formula, space group, theory, result, observed
CaWO4, P2/c, DFT-PBEsol, low-frequency dielectric constant 14.7, "CaWO4 (I41/a): static permittivity 10 (ceramic, microwave frequency, sintered 1150 C)"
CdZn4O2Te3, R3m, DFT-PBEsol, average volume per atom 21.9 Å³/atom, -